First-principles data

Q: What does r²SCAN give for VMoCrMn (F-43m, no. 216)?
A: The absorption of a small sphere in water (400 to 700 nm) is 7.4 μm²/μm³ and the absorption of a small sphere in water (700 to 1350 nm) is 3.7 μm²/μm³.

Q: What does r²SCAN give for BaSrAg10 (Pmmm, no. 47)?
A: The volume is 22.1 Å³/atom.